Within r²SCAN, LuMg2Cr3S8 [No. 166] is found to have a magnetic moment per atom of 0.00 μB per atom. KYSe2 [No. 166] was studied in r2SCAN+rVV10, where its density equals 4.16 g cm⁻³, its ΔE vs. competing phases equals -205 meV atom⁻¹ and its crystal binding energy relative to isolated atoms equals 4.73 eV/atom. Within r²SCAN, PbHgF6 [No. 148] is found to have a cell volume per atom of 16.0 Å^3/atom. Within r2SCAN+D4, (AsBr3)2(As4O4Se2) [No. 5] is found to have a ΔEf of -0.64 eV/atom. Within diffusion Monte Carlo on cohesion (with LDA's fixed nodes), Na4ScO2F3 [No. 166] is found to have a DMC cohesive energy of 4.66 eV/atom. Ti5W3B4N4 [No. 25] was studied in r²SCAN, where its modulus of rigidity (G) equals 201 GPa and its elastic modulus (E) equals 495 GPa. BaCo2Ga4 [No. 65] was studied in r²SCAN, where its cell volume per atom equals 20.2 Å^3/atom. CsNi3S4 [No. 191] was studied in r2SCAN+rVV10, where its density equals 4.03 g cm⁻³, its ΔE vs. competing phases equals 36 meV atom⁻¹, its crystal binding energy relative to isolated atoms equals 4.17 eV/atom and its N(EF) equals 0.79 per eV per atom.